Q: What does optB88-vdW//rev-vdW-DF2 give for the reaction Co(CO)* → Co* + CO* on Co/Si-terminated CoSi(100) precovered with 9.4 SiCl per nm² (surface cell area 1.17 nm²) (remark: this method puts whole depositions too far uphill; the layer rearranges into a higher form than its reference, and a lower one may exist)?
A: The reaction energy with each species adsorbed separately is 0.34 eV.

Q: What does optB88-vdW//rev-vdW-DF2 give for *Mo(C2H5)F4 + *H → *MoF4 + *C2H6 on Mo(110) (remark: this method puts whole depositions too far uphill)?
A: The reaction energy with each species adsorbed separately is -0.12 eV.

Task: estimate the r2SCAN on r2SCAN+rVV10 geometries result for the reaction Si-O + H2O → Si-OH + H-O of one molecule with one Si-O bond in Zn2SiO4 in the amorphous state (reaction at Si in 4-fold O coordination, cleaving a representative 1.66 Å bond to O that is linked to 2 Si and 1 Zn at 120° and 121° to the cleaved bond) (remark: the same calculation in r2SCAN+rVV10 missed its lab check on reaction energies; a learned potential made the glass; other bonds change too; the search is unsure in glasses with a metal; includes a lasting rearrangement of the glass).
Answer: energy change on reaction, starting from the free gas and the gas-free glass (negative when favoured) 0.82 eV

Task: estimate the HSE06-D3(BJ)//r2SCAN+rVV10 result for the reaction O-H* + Hf(NMe2)4 → O-Hf(NMe2)3* + HNMe2 (Hf(NMe2)4 = tetrakis(dimethylamido)hafnium) at a full inhibitor layer of aniline (bound by aniline + OH* → C6H6N* + H2O; 2.7 per nm²), less one molecule per cell, on amorphous TiO2 with 4.1 OH per nm² (1.46 nm² cell) (remark: not checked against measurements; one patch of a glass that a learned potential made; the separated products may be too high).
Answer: reaction energy to the fully separated products, referenced to the separated reactants -2.17 eV

Q: What does rev-vdW-DF2//r2SCAN+rVV10 give for the reaction BH2* → BH* + H* (decomposition of an adsorbed fragment; the group's H moves to a surface Si atom that is three or more bonds from its site, and its B atom bonds to a surface Si atom that is two bonds from its site) at the two atoms of one dimer (Si-BH2 and Si-H) on otherwise clean Si(001)-(2×1) with one Ge substituent in the nearest equivalent top site unbonded to the site (2.36 nm² surface cell) (remark: not checked against measurements; a bare dimer is flat rather than buckled in some state; the surface rearranged as it relaxed)?
A: The reaction energy ΔE is -0.26 eV and the reaction energy into the product at the optimal site identified is -0.64 eV.

Task: estimate the ωB97M-V//r2SCAN+rVV10 result for the reaction O-H* + Ru(C6H6)(chd) → O-Ru(C6H6)(chd·H)* (Ru(C6H6)(chd) = (benzene)(1,3-cyclohexadiene)ruthenium) on methylated amorphous SiO2 (a model of SiOCH), with 2.8 Si-CH3 and 1.4 OH per nm² (1.45 nm² cell) (remark: not checked against measurements; one patch of a glass that a learned potential made; the slab may have a lower form).
Answer: E(adsorbed products) − E(separated reactants) -0.81 eV

Task: estimate the optB88-vdW//rev-vdW-DF2 result for the reaction Ti(CH3CH(CH3)O)3(NH2)* → Ti(CH3CH(CH3)OH)(CH3CH(CH3)O)2(NH)* on N/Ti-terminated TiN(100) (remark: this method puts whole depositions too far uphill).
Answer: reaction energy with each species adsorbed separately 1.69 eV

Q: What does optB88-vdW//rev-vdW-DF2 give for the elementary reaction Ru(acac)3(ads) → Ru(CH3C(O)CHC(CH2)O)(acac)2(ads) + H(ads) on the Ru(10-11) surface (acac: acetylacetonate) (remark: this method puts whole depositions too far uphill; close to its periodic image, so may depend on the cell's size)?
A: The reaction energy with each species adsorbed separately is -0.67 eV.